* CoZnSb (F-43m, no. 216): HISS mean density of states in a window of roughly ±0.2 eV centred on E_F 0.450 states/eV per atom, average Fermi velocity 8.813 10⁵ m/s
* V₂Co₃ (I4/mmm, no. 139), at 16 GPa: DFT-r2SCAN (remark: without LO-TO splitting) highest phonon wavenumber at q = 0 (without LO–TO splitting) 333 cm^-1
* ordered BaMg₀.₂₅Zn₀.₇₅Ge (I-42m, no. 121): r2SCAN+SOC (remark: doubtful: it includes the strain energy of another functional's geometry) ΔE_mix vs. P4/nmm BaMgGe and P4/nmm BaZnGe 8.319 meV atom⁻¹
* La₂ZnO₂ (I4/mmm, no. 139): vdW-DF-cx mean density of states in a window of roughly ±0.2 eV centred on E_F 0.530 states/eV per atom, G_Hill 29.76 GPa, E_VRH 77.51 GPa, elastic tensor component C11 118.9 GPa, elastic tensor component C12 48.04 GPa, elastic tensor component C13 42.88 GPa
* Cd3Zn2STe4 (Imm2): WC (remark: doubtful: it includes the strain energy of another functional's geometry) ΔE_f -0.40 eV/atom
* ordered ZnIn₀.₅Al₁.₅O₄ (R-3m, no. 166): evGW0@r2SCAN calculated minimum vertical band gap 5.523 eV
* thortveitite-type Ca₂As₂O₇ (C2/m, no. 12): DFT-r2SCAN mean atomic volume 14.4 Å³/atom
* MgGeAs₂ (Pna2₁, no. 33): PET-MAD-S 1.6 (machine-learned potential) ΔE_f -0.34 eV/atom
* SiC (Cmmm, no. 65), at 3 GPa: rev-vdW-DF2 lowest optical-branch frequency at the BZ center (negative for an imaginary mode) 238.1 cm^-1
* ScGa₃ (Fm-3m, no. 225): DFT (LDA) mean density of states in a window of roughly ±0.2 eV centred on E_F 0.671 states/eV per atom, average Fermi velocity 6.632 10⁵ m/s
* Heusler TiCo2Al (Fm-3m), +2% uniaxial strain along [110]: DFT-r2SCAN magnetization M 0.25 Bohr magnetons per atom; vs measured: unstrained TiCo2Al (L2_1, Fm-3m): saturation moment per atom 0.175 μB
* TlSiS₃ (P-31m, no. 162): SOGGA (remark: doubtful: it includes the strain energy of another functional's geometry) ΔE_f -0.36 eV/atom
* VS₂ (R-3m, no. 166): HSE06+D3(BJ) (remark: doubtful) calculated E_gap 0.28 eV
* La₄Te₂Se₂HF₃ (Cm, no. 8): DFT-PBEsol (remark: doubtful) directionally averaged hole effective mass (harmonic mean) 0.483 m₀
* Al4PAsSb2 (P3m1): DFT-PBEsol lowest optical-branch frequency at the BZ center (negative for an imaginary mode) 39.29 cm^-1, Tr(κ_L)/3 at 300 K 19.22 W/m-K, basal-plane (⊥ c) lattice thermal conductivity at T = 300 K 22.57 W/m-K, c-axis lattice thermal conductivity at 300 K 12.52 W/m-K, mean phonon thermal conductivity κ_ph at 300 K, excluding phonon-isotope scattering 19.39 W/m-K
* post-perovskite MgGeO₃ (Cmcm, no. 63): rigid-ion Morse (force field) largest normal-mode wavenumber at the simulation cell's Brillouin-zone center 848.1 cm^-1
* Te₄As₃PCl₄ (P3m1, no. 156): PET-MAD-S 1.6+D3(BJ) (machine-learned potential) ΔE_f -0.36 eV/atom
* ordered SnSi₁.₅Ge₀.₅C₂ (I-4m2, no. 119): TM mean density of states in a window of roughly ±0.2 eV centred on E_F 0.152 states/eV per atom
* SnCl₄ (P-43m, no. 215): HSE06+D3 unit-cell edge length a 5.576 Å, ρ 2.495 g/cm3, mean nearest-neighbor separation 2.291 Å
* scheelite-type PbMoO₄: LAK calculated E_gap 3.14 eV
* Y₄As₃N (Pm-3m, no. 221): DFT-PBEsol (remark: doubtful: the cell and its end members may not have kept one structure) ΔE_mix vs. Fm-3m YN and Fm-3m YAs 296.9 meV atom⁻¹
* LuBiV2O8 (I-4): r2SCAN-L (remark: doubtful) average electron effective mass 2.57 m₀
* Co₂B (I4/mcm, no. 140), +0.8% biaxial strain in the (001) plane: DFT-r2SCAN lowest optical-branch frequency at the BZ center (negative for an imaginary mode) 159.9 cm^-1
* gamma′-TiCo₃, +1.2% biaxial strain in the (110) plane: DFT (LDA) magnetization M 0.57 Bohr magnetons per atom
* LaY₂In₃ (P4/mmm, no. 123): DFT-r2SCAN mean density of states in a window of roughly ±0.2 eV centred on E_F 0.503 states/eV per atom, G_Hill 24.29 GPa, E_VRH 63.93 GPa, elastic tensor component C11 68.41 GPa, elastic tensor component C12 53.54 GPa, elastic tensor component C13 50.65 GPa
* AgBSe₂ (Cc, no. 9), at 4 GPa: DFT-PBEsol (remark: doubtful) direction-averaged optical dielectric constant 11.38, long-wavelength index of refraction (isotropic average) 3.373
* ordered CdS₀.₇₅Te₀.₂₅ (Cm, no. 8): DFT-PBEsol bulk elastic modulus 54 GPa
* BaZrPb₂O₆ (P4mm, no. 99): DFT-PBEsol average electron effective mass 0.22 m₀
* Ga₆P₅As (P-4m2, no. 115): PET-OMAD-S (machine-learned potential) mean atomic volume 20.5 Å³/atom
* Hf₂Si (I4/mcm, no. 140), -1.2% biaxial strain in the (001) plane: HSEsol calculated E_gap 0.00 eV
* LaS₂ (C2/m, no. 12), on the lattice of LaSe2: DFT-PBEsol calculated E_gap 1.84 eV
* KHO (Cmc2₁, no. 36): DFT-HSE06 calculated minimum vertical band gap 5.623 eV